Compound; Space group; Functional; Result
TlRa2SbO6; Fm-3m; DFT-HSE06; "calculated least direct gap 0.75 eV; calculated band gap with spin-orbit coupling 0.74 eV; calculated least direct gap with spin-orbit coupling 0.74 eV"
TlPu2Br6; P-31m, trigonal; DFT-HSE06; calculated least direct gap 0.65 eV